First-principles data

Compound & Space group & Theory & Result \\
\hline
Re3Se7Br7 & P31c & r2SCAN+rVV10 & magnetic moment 0.00 Bohr magnetons per atom \\
Sr$_3$Ca$_4$Co$_4$Ge(PO$_4$)$_8$ & P1 & r2SCAN+U & formation energy from the elements -2.71 eV per atom \\